crystal & case & functional & remark & isotropic Ge-73 hyperfine coupling constant of the atom with the largest spin density, charge state -1 [MHz] \\
\hline
Ge dangling bond (backed by three Si) with added OH near the interface of SiO2 on relaxed Si0.75Ge0.25(001) & in the Si0.75Ge0.25, 0.6 Å away from interface 2 & HSE & one site in one model; the passivant doesn't stay bonded at the defect; the defect moves or rebonds away from this site; its rebonding leaves an atom further out short of a bond; its depth differs with its charge; this method missed its lab check & -217.8 \\
near-interface Ge dangling-bond defect in SiO2/Ge(001) (three Ge neighbors) after substitution of N for the undercoordinated atom & 1.0 Å from interface 2 on the Ge side & HSE & one site in one model; this method missed its lab check & -182.4 \\